DFT results

crystal  space group  theory  surface energy [J/m2]
(110) TaW₄ surface  I4/m  DFT (r2SCAN)  3.9